At the LDA level, CuAsBr₂I₂ in P2/m, monoclinic (at 1.5 GPa) shows a calculated band-gap energy of 0.0 eV.
At the PBEsol level, Al3InN4 in Pm-3m shows a calculated density of 5.438 g cm⁻³, a mean nearest-neighbor separation of 2.126 Å, an a-axis length of 4.252 Å and a ⟨d⟩ from the In site to its 6 NNs of 2.126 Å.